First-principles data

Task: estimate the SOGGA result for In3 Ni1 Se6 V2 (space group P-62m) (remark: doubtful: the cell and its end members may not have kept one structure).
Answer: energy relative to the composition-weighted average of InVSe2 and InNiSe2 in their P-6m2 forms 71.31 meV atom⁻¹